Computed values

r²SCAN predicts that Si at the Σ5 (001) twist grain boundary in fcc Cu (1.56 solute atoms per nm²) (remark: this method missed its lab check) has a segregation energy at the most stable site, relative to the most stable site in bulk Cu (negative = bound) of -0.14 eV.